Simulation summary

lanthanum indium mercury telluride LaInHgTe3 [Cmcm] | BEEF-vdW | mean atomic volume 36.5 A^3/atom
Cr-Co compound CrCo2 [Pnma] | r²SCAN | mean atomic volume 10.3 A^3/atom
CsAs4N3O6 [P6/mmm] | PBEsol | mean atomic volume 17.6 A^3/atom
lead ruthenium oxide PbRuO3 [Pnma], at a pressure of 8 GPa | r²SCAN (remark: doubtful) | mean atomic volume 11.9 A^3/atom